First-principles data

Compound	Space group	Case	Method	Remark	Result
Gd-doped polar orthorhombic Hf$_{0.5}$Zr$_{0.5}$O$_{2}$ (Pca2₁) with Gd on 12.5% of cation sites and charge-compensating vacancies on 3.12% of O sites	-	(111) epitaxial film, -2% biaxial strain, alloy modeled by one Hf$_{14}$Zr$_{14}$Gd$_{4}$O$_{62}$ SQS	r2SCAN+rVV10	-	density ρ 8.286 g/cm3; effective polar phonon frequency 301 cm^-1
solid Al2Cu2(OtBu)8	-	molecular crystal, space group P-1, 1 formula unit per primitive cell	rev-vdW-DF2	the crystal's bond lengths may be wrong, to judge by measurements	density ρ 1.272 g/cm3
Si-doped polar orthorhombic ZrO$_{2}$ (Pca2₁) with Si on 6.25% of cation sites	-	(111) epitaxial film, +1% biaxial strain, alloy modeled by one Zr$_{30}$Si$_{2}$O$_{64}$ SQS	r2SCAN+rVV10	the polar phase is strongly distorted	density ρ 5.814 g/cm3; effective polar phonon frequency 286 cm^-1
amorphous Co20Al80	-	melt-quenched	DFT-PBEsol	a learned potential made the glass	density (ρ) 3.72 g/cm3
Sr-doped polar orthorhombic HfO$_{2}$ (Pca2₁) with Sr on 6.25% of cation sites and charge-compensating vacancies on 3.12% of O sites	-	(111) epitaxial film, +2% biaxial strain, alloy modeled by one Hf$_{30}$Sr$_{2}$O$_{62}$ SQS	r2SCAN+rVV10	the polar phase is strongly distorted	density ρ 9.913 g/cm3; effective polar phonon frequency 260 cm^-1
Cu$_{65}$P$_{35}$ in amorphous form	-	formed by rapid cooling of the melt	DFT-PBEsol	a learned potential made the glass	density (ρ) 6.36 g/cm3
monoclinic (P21/c) ZrO2 with Co on 9.38% of the cation sites and compensating vacancies on 4.69% of the O sites	-	stress-free, one quasi-random Zr29Co3O61 cell	r2SCAN+rVV10	-	density ρ 5.673 g/cm3; effective polar phonon frequency 346 cm^-1
solid La2(C4H14NSi2)6 (C4H14NSi2 has SMILES C[SiH](C)[N-][SiH](C)C)	-	molecular solid crystallizing in P$\bar{1}$, primitive cell containing 2 formula units	rev-vdW-DF2	-	density ρ 1.333 g/cm3
polar orthorhombic (Pca21) Hf0.5Zr0.5O2 with Gd on 6.25% of the cation sites and compensating vacancies on 1.56% of the O sites	-	(111) film at -2% biaxial strain, one quasi-random Hf15Zr15Gd2O63 cell	r2SCAN+rVV10	-	density ρ 8.384 g/cm3; effective polar phonon frequency 312 cm^-1
solid Nb(acac)(OMe)2Cl2	-	molecular crystal, space group P21/c, 4 formula units per primitive cell	rev-vdW-DF2	-	density ρ 1.755 g/cm3; unique-axis cell parameter 11.593 Å
RuSi	Pm-3m	randomly placed Si atoms on Ru sites, 2.8 per 100 lattice sites, or 6% of the Ru sites	DFT-PBEsol	-	density ρ 8.33 g/cm3; volume change relative to the perfect crystal with the same number of lattice sites (uncertainty at least 0.5 percentage points) 0.8 %
wurtzite AlN doped with 50% Cr on the cation sites	-	0 GPa, Al$_{24}$Cr$_{24}$N$_{48}$ quasirandom supercell, single configuration	r2SCAN+rVV10	an electronic state is unsure	density ρ 4.186 g/cm3
solid Ti(C6H8N)(NMe2)2Cl (C6H8N has SMILES Cc1ccc(C)[n-]1)	-	molecular solid crystallizing in P21/c, primitive cell containing 4 formula units	rev-vdW-DF2	-	density ρ 1.362 g/cm3; unique-axis cell parameter 11.990 Å
wurtzite BeO with Zn on 8.33% of the cation sites	-	stress-free, one quasi-random Be44Zn4O48 cell	r2SCAN+rVV10	-	density ρ 3.433 g/cm3; effective polar phonon frequency (⊥ c) 689 cm^-1; effective frequency of polar phonons polarized along c 651 cm^-1
solid Ti2(C3H9NSi)2(C5H4Me)2Cl2 (C3H9NSi has SMILES C[Si](C)(C)[N-2])	-	molecular solid crystallizing in P$\bar{4}$21c, primitive cell containing 4 formula units	rev-vdW-DF2	-	density ρ 1.374 g/cm3; lattice constant a 13.366 Å; lattice constant c 13.512 Å
polar Pca2₁ ZrO$_{2}$ with cation-site fractions of 6.25% Sc and 3.12% Mo	-	0 GPa, Zr$_{29}$Sc$_{2}$MoO$_{64}$ quasirandom supercell, single configuration	r2SCAN+rVV10	-	density ρ 5.928 g/cm3; effective polar phonon frequency 300 cm^-1
monoclinic (P21/c) HfO2 with Ce on 6.25% of the cation sites	-	stress-free, one quasi-random Hf30Ce2O64 cell	r2SCAN+rVV10	-	density ρ 9.930 g/cm3; effective polar phonon frequency 338 cm^-1
HfO$_{2}$ in the polar orthorhombic phase (space group Pca2_1, No. 29) with uncompensated V_O on 4.69% of O sites	-	variable-cell relaxation to zero stress, Hf$_{32}$O$_{61}$ supercell	r2SCAN+rVV10	-	density ρ 10.559 g/cm3; effective polar phonon frequency 317 cm^-1
Mo$_{2}$Cl$_{10}$(cr)	-	molecular solid crystallizing in C2/m, primitive cell containing 3 formula units	rev-vdW-DF2	the crystal's electronic state is unsure	density ρ 3.036 g/cm3; unique-axis cell parameter 17.556 Å
Lu-doped polar orthorhombic Hf$_{0.5}$Zr$_{0.5}$O$_{2}$ (Pca2₁) with Lu on 6.25% of cation sites and charge-compensating vacancies on 1.56% of O sites	-	0 GPa, Hf$_{15}$Zr$_{15}$Lu$_{2}$O$_{63}$ quasirandom supercell, single configuration	r2SCAN+rVV10	-	density ρ 8.309 g/cm3; effective polar phonon frequency 306 cm^-1
Dy-doped polar orthorhombic ZrO$_{2}$ (Pca2₁) with Dy on 18.8% of cation sites and charge-compensating vacancies on 4.69% of O sites	-	0 GPa, Zr$_{26}$Dy$_{6}$O$_{61}$ quasirandom supercell, single configuration	r2SCAN+rVV10	the polar phase is strongly distorted; a more distorted form of the stress-free polar phase is lower	density ρ 6.450 g/cm3; effective polar phonon frequency 264 cm^-1
oxygen-deficient tetragonal ZrO$_{2}$ (P42/nmc), 3.12% of O sites vacant with no charge compensation	-	epitaxially matched to polar-phase (111) at +2% in-plane biaxial strain, oriented to minimize its own energy, Zr$_{32}$O$_{62}$ cell	r2SCAN+rVV10	-	density ρ 5.946 g/cm3; effective polar phonon frequency 175 cm^-1
Te-doped m-ZrO$_{2}$ (P21/c), 6.25 cat% Te	-	0 GPa, Zr$_{30}$Te$_{2}$O$_{64}$ quasirandom supercell, single configuration	r2SCAN+rVV10	-	density ρ 5.872 g/cm3; effective polar phonon frequency 341 cm^-1
RhSi	P213	randomly placed Si atoms on Rh sites, 6.2 per 100 lattice sites, or 12% of the Rh sites	DFT-PBEsol	the lattice partly rebuilt itself on relaxing; a cell changed shape, which a film might not allow; not fully relaxed	density ρ 7.61 g/cm3; volume change relative to the perfect crystal with the same number of lattice sites (uncertainty at least 0.5 percentage points) 3.9 %
wurtzite Al0.67Sc0.33N with Zn on 4.17% of the cation sites and Ti on 4.17% of the cation sites	-	stress-free, one quasi-random Al28Sc16Ti2Zn2N48 cell	r2SCAN+rVV10	-	density ρ 3.531 g/cm3; effective polar phonon frequency (⊥ c) 603 cm^-1; effective frequency of polar phonons polarized along c 474 cm^-1
solid In2(C5H9O2)2(Et)4 (C5H9O2 has SMILES [O-]CC1CCCO1)	-	molecular solid, P21/c, 4 f.u. per primitive cell, assumed isostructural with the aluminum analogue	rev-vdW-DF2	-	density ρ 1.582 g/cm3; unique-axis cell parameter 8.120 Å
wz-GaN:Li,Nb with 4.17% Li and 4.17% Nb as percentages of all cation sites	-	0 GPa, Ga$_{44}$Li$_{2}$Nb$_{2}$N$_{48}$ quasirandom supercell, single configuration	r2SCAN+rVV10	-	density ρ 5.963 g/cm3; effective polar phonon frequency (⊥ c) 537 cm^-1; effective frequency of polar phonons polarized along c 505 cm^-1
monoclinic ZrO$_{2}$ (P21/c) alloyed with La and Ta at 6.25% and 6.25% of the metal sites, respectively	-	epitaxially strained to the (001) plane of the polar phase at -2% biaxial strain, in its own lowest-energy orientation, single Zr$_{28}$La$_{2}$Ta$_{2}$O$_{64}$ SQS	r2SCAN+rVV10	-	density ρ 6.347 g/cm3; effective polar phonon frequency 351 cm^-1
polar orthorhombic ZrO$_{2}$ whose cation sites are 6.25% La and 6.25% Gd, with 3.12% of the O sites vacant to compensate	-	0 GPa, Zr$_{28}$La$_{2}$Gd$_{2}$O$_{62}$ quasirandom supercell, single configuration	r2SCAN+rVV10	the polar phase is strongly distorted	density ρ 6.142 g/cm3; effective polar phonon frequency 258 cm^-1
AlN (wurtzite), O content 6.25% of anion sites, compensating cation vacancies 2.08% of cation sites	-	(0001)-oriented layer strained 0% along both in-plane axes, Al$_{47}$N$_{45}$O$_{3}$ cell	r2SCAN+rVV10	-	density ρ 3.253 g/cm3; effective polar phonon frequency (⊥ c) 679 cm^-1; effective frequency of polar phonons polarized along c 602 cm^-1
solid In(C15H27P2) (C15H27P2 has SMILES CC(C)(C)c1pc(C(C)(C)C)c(C(C)(C)C)[p-]1)	-	disordered molecular crystal modeled as ordered, space group P$\bar{1}$, 2 formula units in the primitive cell	rev-vdW-DF2	-	density ρ 1.520 g/cm3
wurtzite Ga$_{0.75}$Sc$_{0.25}$N doped with 4.17% Lu on the cation sites	-	0 GPa, Ga$_{34}$Sc$_{12}$Lu$_{2}$N$_{48}$ quasirandom supercell, single configuration	r2SCAN+rVV10	-	density ρ 5.581 g/cm3; effective polar phonon frequency (⊥ c) 538 cm^-1; effective frequency of polar phonons polarized along c 469 cm^-1